Calculated properties

r2SCAN run on InGaZnO4 in the amorphous state, O atom (bonded to 1 Ga and 2 Zn at 1.79 to 1.94 Å), pristine structure from quench run 8 (remark: such values missed their lab check; a learned potential made the glass; the sign means little, as η is near 1) finished: ¹⁷O NMR quadrupolar coupling parameter C_Q = -3.00 MHz, η_Q = 0.93